First-principles data

* gallium aluminum nitride (Ga<sub>2</sub>AlN<sub>3</sub>) in P3m1, (11-20)-oriented surface, slab thickness = 7.9 Å: PBEsol surface formation energy 2.11 J/m²
* Fe3Co2Ni in Cmmm, (100) surface, 7.6 Å film: PBEsol surface formation energy 2.63 J/m²
* HgZn<sub>2</sub>S<sub>2</sub>Se in Imm2, (100)-oriented surface, slab thickness = 7.9 Å: PBEsol surface formation energy 0.35 J/m²
* magnesium hafnium oxide (MgHf<sub>2</sub>O<sub>5</sub>) in Cmcm, (010)-oriented surface, slab thickness = 10.3 Å: PBE surface formation energy 1.65 J/m²
* hexagonal FeGe in P6/mmm, (10-10)-oriented surface, slab thickness = 7.2 Å: PET-OMat-S (machine-learned potential) surface formation energy 1.26 J/m²
* magnesium zinc sulfide (MgZn<sub>2</sub>S<sub>3</sub>) in Cc, (010)-oriented surface, slab thickness = 17.2 Å: PBEsol (remark: doubtful: it includes the strain energy of another functional's geometry) surface formation energy 0.67 J/m²
* rutile VO<sub>2</sub> in P4<sub>2</sub>/mnm, (001)-oriented surface, slab thickness = 4.2 Å: r²SCAN (remark: doubtful: it includes the strain energy of another functional's geometry) surface formation energy 1.80 J/m²
* manganese nickel arsenide (MnNiAs) in F-43m, (110)-oriented surface, slab thickness = 10.0 Å: LDA (remark: doubtful: it includes the strain energy of another functional's geometry) surface formation energy 1.82 J/m²
* HfZrCN in P3m1, (11-20) surface, 9.6 Å film: PBE (remark: doubtful: it includes the strain energy of another functional's geometry) surface formation energy 2.80 J/m²
* Ga3As2P in I-4m2, (100) surface, 8.0 Å film: r²SCAN surface formation energy 0.77 J/m²
* 4H-Ag in P6<sub>3</sub>/mmc, (0001)-oriented surface, slab thickness = 4.7 Å: LDA (remark: doubtful: it includes the strain energy of another functional's geometry) surface formation energy 1.16 J/m² [lab value: Ag (Fm-3m): mean surface energy = 1.14 J/m² (crystal-vapour)]
* Fe2As in P4/nmm, (001) surface, 17.3 Å film: revPBE (remark: doubtful: it includes the strain energy of another functional's geometry) surface formation energy 0.63 J/m²
* MgSiO<sub>3</sub> in C2/m, (100)-oriented surface, slab thickness = 20.8 Å: MACE-MPA-0 (machine-learned potential) surface formation energy 0.86 J/m²
* ZrTiCS in R3m, (11-20)-oriented surface, slab thickness = 6.7 Å: vdW-DF-cx (remark: doubtful: it includes the strain energy of another functional's geometry) surface formation energy 2.46 J/m²
* AlGaPAs in Pmc2<sub>1</sub>, (010)-oriented surface, slab thickness = 13.6 Å: PBEsol+D3 (remark: doubtful: it includes the strain energy of another functional's geometry) surface formation energy 0.79 J/m²
* In<sub>3</sub>AsSb<sub>2</sub> in Imm2, (010)-oriented surface, slab thickness = 13.5 Å: PBEsol surface formation energy 0.44 J/m²